Calculated properties

Task: estimate the r²SCAN result for the Mn_Al-N_i pair in cubic aluminum (Fm-3m) (108-site supercell, pair distance 1.93 Å, no shared host neighbors, N coordinated to 3 Al).
Answer: shortest nitrogen-aluminum distance 1.84 Å